Simulation summary

Ba2SrS3, (100) film, about 11 Å thick ({110} on the underlying cubic axes), with Ca for the outermost Ba | PBEsol | electron affinity 2.75 eV
Y4PdZn2Al (R-3m), (10-10) surface, 4.3 Å film | HSEsol (remark: doubtful: it includes the strain energy of another functional's geometry) | specific surface energy 1.33 J/m^2